Calculated properties

the gas-phase reaction Zn(acac)2 + NH3 → Zn(NH2)(acac) + Hacac (acac: acetylacetonato) was studied in ωB97M(2)//PBE0-D3(BJ) (remark: not checked against measurements), where its enthalpy of reaction at 298 K equals 115.9 kJ/mol.

Within CCSD(T)//ωB97X-D3(BJ), the bimolecular gas-phase exchange ZrF₄ + Al(CH₃)₂Cl → ZrClF₃ + Al(CH₃)₂F (remark: not checked against measurements) is found to have a ΔH_rxn at 298 K of -3.6 kJ/mol.